Computed values

Q: What does r²SCAN give for a neutral Sc monovacancy (site 3 of 6) in MgSc3N in P1 (30-atom supercell, referenced to the pure elements)?
A: The defect formation enthalpy ΔH_f is 1.67 eV.

Q: What does r²SCAN give for a neutral Mn vacancy in CuMnSeTe in Cm (32-atom cell, from the pure elements)?
A: The defect formation enthalpy ΔH_f is 2.84 eV.

Task: estimate the HSE result for a neutral He interstitial in Pd2SnSe3 in P-3 (36-atom cell, from the pure elements) (remark: doubtful: it includes the strain energy of another functional's geometry).
Answer: defect formation enthalpy ΔH_f 0.81 eV

Task: estimate the HSE result for neutral antisite Pd on the Sr sublattice (16-fold site) in Sr3Pd8Au in C2/m (36-atom supercell, referenced to the pure elements) (remark: doubtful: it includes the strain energy of another functional's geometry).
Answer: defect formation enthalpy ΔH_f 2.69 eV

Q: What does GGA-PBEsol give for a neutral H interstitial in Ag2Cr3TaS8 in P2/m (28-atom cell, from the pure elements) (remark: not the ground state)?
A: The defect formation enthalpy ΔH_f is 2.16 eV.

Task: estimate the HSE result for a neutral N monovacancy (next to 3 In and 1 Y) in YIn6GaN8 in P-42m (32-atom supercell, referenced to the pure elements) (remark: doubtful: it includes the strain energy of another functional's geometry).
Answer: defect formation enthalpy ΔH_f 1.84 eV

Q: What does DFT-LDA give for a neutral Zn monovacancy in Y3Zn4Ga4 in C2/m (33-atom supercell, referenced to the pure elements) (remark: doubtful: it includes the strain energy of another functional's geometry)?
A: The defect formation enthalpy ΔH_f is 1.38 eV.

Q: What does MS1 give for a neutral Ge monovacancy (site 2 of 7) in Sn6Ge7Si3 in Pm (32-atom supercell, referenced to the pure elements) (remark: doubtful: it includes the strain energy of another functional's geometry)?
A: The defect formation enthalpy ΔH_f is 1.86 eV.

Task: estimate the r2SCAN+rVV10 result for a neutral N monovacancy (site 2 of 8) in Sc3InAl4N8 in Pm (48-atom supercell, referenced to the pure elements) (remark: doubtful: it includes the strain energy of another functional's geometry).
Answer: defect formation enthalpy ΔH_f 4.78 eV

Task: estimate the r2SCAN-L result for neutral antisite vanadium on the Ca sublattice in Ca2VO3 in Immm (36-atom supercell, referenced to the pure elements) (remark: doubtful: it includes the strain energy of another functional's geometry).
Answer: defect formation enthalpy ΔH_f 2.48 eV

Q: What does r²SCAN give for neutral antisite Ag on the Cu sublattice (site 1 of 2) in AgCu2I4 in I-4 (35-atom supercell, referenced to the pure elements)?
A: The defect formation enthalpy ΔH_f is 0.04 eV.

Task: estimate the GGA-PBEsol result for a neutral Hf monovacancy (6-fold site) in Hf10PtSb5 in C2 (32-atom supercell, referenced to the pure elements).
Answer: defect formation enthalpy ΔH_f 1.73 eV

Q: What does OFR2 give for a neutral Sc monovacancy in ScNi4Cu in F-43m (24-atom supercell, referenced to the pure elements)?
A: The defect formation enthalpy ΔH_f is 4.86 eV.

Task: estimate the DFT-LDA result for a neutral F interstitial in ZnIn5Te8 in C2 (28-atom cell, from the pure elements) (remark: doubtful: it includes the strain energy of another functional's geometry).
Answer: defect formation enthalpy ΔH_f -4.02 eV

Task: estimate the r²SCAN result for a neutral N vacancy (next to 1 In, 4 Sc and 1 Y) in YSc2InN4 in C2/m (32-atom cell, from the pure elements).
Answer: defect formation enthalpy ΔH_f 3.31 eV

Q: What does r2SCAN+D3(BJ)-ATM give for a neutral Pd monovacancy (5-fold site) in Y2Pd3RhGe4 in P-4m2 (40-atom supercell, referenced to the pure elements)?
A: The defect formation enthalpy ΔH_f is 1.49 eV.

Task: estimate the PET-OMAD-S (machine-learned potential) result for a neutral H interstitial in Au2Al in I41/amd (30-atom cell, Au-rich).
Answer: defect formation enthalpy ΔH_f 0.70 eV

Task: estimate the HSE result for neutral antisite Pt on the Ge sublattice in PtGeTe in Pca21 (24-atom supercell, referenced to the pure elements) (remark: doubtful: it includes the strain energy of another functional's geometry).
Answer: defect formation enthalpy ΔH_f 2.37 eV

Task: estimate the MACE-MPA-0 (machine-learned potential) result for a neutral Al monovacancy in InAlS2 in Pnma (32-atom supercell, referenced to the pure elements) (remark: doubtful: it includes the strain energy of another functional's geometry).
Answer: defect formation enthalpy ΔH_f 1.51 eV

Q: What does PET-OMat-S (machine-learned potential) give for a neutral C monovacancy in Mn4ZnGaC2 in P-6m2 (32-atom supercell, referenced to the pure elements)?
A: The defect formation enthalpy ΔH_f is 1.34 eV.

Q: What does r²SCAN give for a neutral Hg monovacancy (site 3 of 3) in Hg5O4Cl2 in Ibam (44-atom supercell, referenced to the pure elements)?
A: The defect formation enthalpy ΔH_f is 3.52 eV.

Q: What does r2SCAN+SOC give for a neutral Nb-on-Ta antisite in HfTaNb in P3m1 (27-atom cell, from the pure elements) (remark: doubtful: it includes the strain energy of another functional's geometry)?
A: The defect formation enthalpy ΔH_f is -0.09 eV.

Task: estimate the PET-OMat-S (machine-learned potential) result for a neutral Te monovacancy (next to 6 In) in In2GeSTe2 in P3m1 (24-atom supercell, referenced to the pure elements).
Answer: defect formation enthalpy ΔH_f 0.95 eV

Task: estimate the r2SCAN+D3(BJ)-ATM result for a neutral Ge vacancy (site 1 of 3) in SrGe2 in Pnma (24-atom cell, Ge-rich) (remark: doubtful: the cells may be in different spin or electronic states, so their differences needn't come from the stated change).
Answer: defect formation enthalpy ΔH_f 1.48 eV

Task: estimate the PET-OMAD-S (machine-learned potential) result for a neutral Mg vacancy (next to 3 Au, 5 Ca and 4 Mg) in Ca2Mg3Au2Ga in Cm (48-atom cell, from the pure elements).
Answer: defect formation enthalpy ΔH_f 1.33 eV

Q: What does r²SCAN give for a neutral Ru monovacancy (site 3 of 3) in Sc4Ru3Pd in P4/mmm (32-atom supercell, referenced to the pure elements)?
A: The defect formation enthalpy ΔH_f is 1.59 eV.

Task: estimate the r2SCAN+D4 result for a neutral interstitial H atom in MgCu5 in R32 (Mg-rich environment, 24 atoms per supercell) (remark: doubtful: it includes the strain energy of another functional's geometry).
Answer: defect formation enthalpy ΔH_f 0.21 eV

Q: What does PET-OMAD-S (machine-learned potential) give for neutral antisite Sb on the As sublattice (site 1 of 4) in Al7As4Sb3 in Cm (28-atom supercell, referenced to the pure elements)?
A: The defect formation enthalpy ΔH_f is 0.63 eV.

Task: estimate the MACE-MPA-0 (machine-learned potential) result for a neutral H interstitial in C in Fd-3m (54-atom cell, from the pure elements).
Answer: defect formation enthalpy ΔH_f 3.57 eV

Task: estimate the SevenNet-l3i5 (machine-learned potential) result for a neutral interstitial O atom in ScIn2AlN4 in R-3m (32-atom supercell, referenced to the pure elements).
Answer: defect formation enthalpy ΔH_f -0.08 eV

Q: What does SOGGA give for a neutral N vacancy (site 3 of 4) in B3N2As in P3m1 (48-atom cell, from the pure elements) (remark: doubtful: it includes the strain energy of another functional's geometry)?
A: The defect formation enthalpy ΔH_f is 5.68 eV.

Task: estimate the DFT-LDA result for a neutral Sn self-interstitial in SnSi3 in C2/m (Si-rich environment, 32 atoms per supercell) (remark: doubtful: it includes the strain energy of another functional's geometry).
Answer: defect formation enthalpy ΔH_f 1.51 eV